crystal  symmetry  case  functional  remark  result
SrMnTeO6  P312  -  r2SCAN+U and HSE06  -  square of the largest thickness-shear coupling factor k 1.4 %; maximum effective transverse piezoelectric stress constant of a clamped thin film 0.43 C m⁻²; maximum energy harvesting figure of merit 1.8 GPa
wurtzite MgSe  -  hole-type charge carriers  PBEsol on HSE06 bands with spin–orbit coupling  The power factor isn't converged with the carriers' mesh of wavevectors  maximum phonon energy 43 meV
BaSb2Xe5F22  Fmmm  hole-type charge carriers  HSE06 with spin–orbit coupling  The holes are so heavy that they may hop rather than move in bands, which the calculation assumes  maximum power factor divided by relaxation time at 300 K 2.9 ×10¹⁰ W/(m K² s); maximum power factor divided by relaxation time at 600 K 2.0 ×10¹⁰ W/(m K² s); maximum power factor divided by relaxation time at 900 K 1.5 ×10¹⁰ W/(m K² s)
layered perovskite NaYTiO4  Pbcm  n-type conduction  HSE06 with spin–orbit coupling  -  absolute Seebeck coefficient S(T = 900 K) at doping level N = 1e+18 cm⁻³ -662 uV/K; absolute Seebeck coefficient S(T = 900 K) at doping level N = 1e+19 cm⁻³ -464 uV/K; absolute Seebeck coefficient S(T = 900 K) at doping level N = 1e+20 cm⁻³ -266 uV/K; absolute Seebeck coefficient S(T = 900 K) at doping level N = 1e+21 cm⁻³ -80 uV/K